Simulation summary

## short-circuited TiN(111)/Hf0.5Zr0.5O2(001)/TiN(111) capacitor with a polar Pca2_1 film and Ti-terminated electrodes, 8 cation planes thick, ordered alloy, rock-salt TiN strained to fit the film, abrupt single-domain model, polarization counted from cubic fluorite, with 1 O added for each outermost cation at its top interface, polarized away from the top interface, at the interface that the polarization points away from
r2SCAN+rVV10 results
remark: not checked against measurements; the film became distorted at an interface
density of atomic contacts across the interface between film-side Zr and electrode-side Ti: 13.9 per nm²
minimum d(Zr–Ti) across the interface (film Zr, electrode Ti): 3.11 Å
mean interfacial bond length between film Zr and electrode Ti: 3.55 Å